We ran DFT (PBE) on the (100) surface of ZrCuSi2 (P4/nmm) (5.5 Å film) (remark: doubtful) and found that its D(E) averaged from about 0.2 eV below to about 0.2 eV above EF is 0.545 states/eV per atom.

We ran DFT (PBE) on a FeMnO2(001) slab (I4_1/amd) (4.5 Å thin film) and found that its D(E) averaged from about 0.2 eV below to about 0.2 eV above EF is 0.507 states/eV per atom, its spin polarization near the Fermi level is -64.89 % and its maximum site-projected spin moment is 4.102 μB.